zinc-blende GaSb (F-43m), vanadium (V, which isn't a vacancy) on Ga's site, net spin 2 μB at charge 0 and 3 μB at charge -1
functional: HISS
remark: such values missed their lab check
vertical luminescence energy for conduction-band electron capture, initial defect charge 0: 0.55 eV
vertical defect-to-conduction-band transition energy, initial charge -1: 0.82 eV
vertical optical emission energy, defect to valence band, charge -1 before capture: 0.26 eV
vertical photoionization energy for hole emission from charge state 0: 0.52 eV

α-cristobalite SiO$_{2}$(101) with a single-silanol surface concentration of 4.9 × 10¹⁴ cm⁻², reaction O-TiBr3* + H2O → O-TiBr2(OH)* + HBr (co-reactant's ligand exchange; following O-H* + TiBr4 → O-TiBr3* + HBr; the grafted Ti is bonded to one O of the surface), 1.63 nm² supercell
functional: r2SCAN+rVV10
remark: this method missed its lab check on barriers
E$_{a}$ (from the adsorbed state): 0.91 eV
TS energy relative to isolated reactants: -0.16 eV
reverse barrier height measured from the adsorbed product state: 0.23 eV
overall activation energy (maximum energy increase from any state to any later state, including desorption): 1.09 eV

HfZrO4 (Pc), Al on Zr's site next to N on O's site, polar orthorhombic phase, Hf and Zr in alternate (001) planes, charge +3, spin 1/2, on the O site with 1 Hf and 2 Zr at a mean 2.11 Å, about C1 symmetry, nucleus: Al with 4 O at 1.79 to 1.90 Å, 1 N at 1.94 Å, 1 Hf at 2.92 Å and 1 Zr at 2.92 Å, part of the defect, 1.94 Å from the atom with the most spin
functional: r2SCAN on HSE06 geometries
e²qQ/h of ²⁷Al: 12.5 MHz
site spin magnetisation (Voronoi-cell integration): 0.015 electrons

wurtzite OZn, Sb$_\text{Zn}$ center, total spin moment of 1 μB in the +2 charge state and 0 μB in the +1 charge state
functional: HSE06
remark: one charge is never the lowest (negative U); such barriers missed their lab check, and real ones can be far lower
classical barrier to electron trapping by the defect in charge state +2, from configuration-coordinate curves: 0.11 eV
ΔE$_{b}$ for e⁻ capture (Marcus), initial charge state +2: 0.03 eV
hole capture barrier E$_{b}$ (classical, CCD, initial charge state q = +1): 0.07 eV
E$_{b}$ (Marcus), hole capture, q = +1: 0.09 eV

NTa (P$\bar{6}$m2), Fe diffusion via vacancies, substitutional on the Ta site, paired with V_Ta
functional: RPBE on r2SCAN geometries
remark: not checked against measurements; activation energies built on it missed their lab check
barrier to migration parallel to the (001) plane: 2.94 eV
upper bound on the 3D migration barrier: 4.10 eV
maximum saddle-point energy of the dopant-moving jumps, with the lowest dopant–vacancy pair as zero: 1.75 eV

Ni$_{2}$Si (Pnma), Be hopping between interstitial positions, lattice constants ordered as b < a < c
functional: r2SCAN
remark: not checked against measurements
migration barrier E$_{m}$ (∥ [010]): 0.61 eV
barrier to migration parallel to the (100) plane: 0.94 eV
migration barrier in all three dimensions: 0.97 eV
dissolution energy of Be at the rate-limiting saddle point (reference: bulk beryllium): 2.79 eV

hydroxylated α-Al$_{2}$O$_{3}$(0001) with 5.1 terminal and 5.1 bridging OH per nm², reaction O-H* + GaMe3 → O-GaMe2* + CH4 (first ligand exchange), 1.37 nm² supercell
functional: r2SCAN+rVV10
remark: not checked against measurements; includes a rearrangement after desorption
ΔE for desorption of the volatile product: -0.10 eV

ZB ZnO containing zirconium dopants on 2.08% of cation sites and compensating cation vacancies at a site fraction of 2.08%, cell and ions relaxed to zero stress, single Zn$_{46}$ZrO$_{48}$ SQS cell
functional: r2SCAN+rVV10
ECN of Zn: 4.0
d$_{mean}$(Zn), bond length: 1.964 angstrom
ECN of Zr: 3.9
d$_{mean}$(Zr), bond length: 1.976 angstrom
ECN of O: 3.9
d$_{mean}$(O), bond length: 1.965 angstrom

Os (P6$_{3}$/mmc), In diffusion via vacancies, substitutional on the Os site, paired with V_Os
functional: RPBE on r2SCAN geometries
remark: not checked against measurements
barrier to migration parallel to the (001) plane: 3.09 eV
upper bound on the 3D migration barrier: 3.26 eV
maximum saddle-point energy of the dopant-moving jumps, with the lowest dopant–vacancy pair as zero: 1.05 eV
impurity–vacancy binding energy (positive if attractive): 0.75 eV

monoclinic O$_{2}$Zr, C$_\text{O}$–Hf$_\text{Zr}$ center, charge -1, spin 1/2, on the O site with 4 Zr at a mean 2.21 Å, about C1 symmetry, nucleus: O with 4 Zr at 2.13 to 2.32 Å, 2.7 Å from the atom with the most spin
functional: HSE06
remark: this charge is never the stable one
isotropic ¹⁷O hyperfine constant A$_{iso}$: -16.9 MHz
¹⁷O anisotropic hfi parameter (A∥ − a)/2: -5.22 MHz
C$_{Q}$(¹⁷O): -0.81 MHz
asymmetry parameter η: 0.42
site spin magnetisation (Voronoi-cell integration): 0.035 electrons
local s-channel spin population (PAW-sphere projection): 0.002 electrons

AlP (F-43m) with Se replacing 3.12% of the P atoms (7.6×10²⁰ cm⁻³), without spin-orbit coupling, periodic arrangement of neutral dopant atoms, undoped bulk r2SCAN cell dimensions
functional: HSE06 on r2SCAN geometries
remark: not checked against measurements
Fermi velocity relative to that of the undoped band, corrected for supercell zone folding: 1.03
unfolded spectral weight at the Fermi level: 90 %
Se-derived fraction of the band at the Fermi level E$_{F}$: 3.0 %
pre-doping band weight on the replaced atom at E$_{F}$: 1.4 %

AsB (F$\bar{4}$3m), interstitial Be at the core of the 90° Shockley partial dislocation with As core atoms, Burgers vector 1/6⟨112⟩, line along ⟨110⟩, glide plane (111), core structure: glide set, with the double-period reconstruction, one defect per 13.5 Å of line
functional: dielectric-dependent r2SCAN hybrid on r2SCAN geometries
remark: the same calculation in r2SCAN missed its lab check in Si; the core shifts or is rebuilt, so it depends on the defects' spacing; includes the potential of a charged line, which depends on the cell
dislocation binding energy (positive = attractive), E$_{F}$ at 46% of the gap above the VBM, charge -2 at the core and +2 in the bulk: 4.09 eV